First-principles data

We ran r2SCAN+rVV10 in VASP on the TaCl5/Si(100) adsorption system, bare p(2×2) substrate with buckled dimers (undissociated, 0.85 molecules/nm²) (remark: this method missed its lab check; partly dissociated, with a bond stretched by over 18%; at best metastable, as a reacted form is lower in r2SCAN+rVV10) and found that its ΔE_ads (negative means binding) is -2.24 eV.

We ran HSE06 on r2SCAN geometries on an O atom (bonded to 1 Ga and 3 Zn; 3.89 Å from the defect) at an O vacancy (charge +2; the missing O was bonded to 2 In and 1 Zn; nearest metals In at 2.2 Å, Zn at 2.5 Å, Ga at 2.9 Å, In at 3.4 Å and Zn at 3.5 Å) in a-InGaZnO4 model prepared by cooling at 3 K/ps (remark: such values missed their lab check; a learned potential made the glass) and found that its ¹⁷O quadrupole coupling constant (C_Q) is -3.58 MHz.